First-principles data

* ordered Sn0.5Ge0.5O [No. 99]: PBE harmonic mean of the directional hole effective masses 1.152 mₑ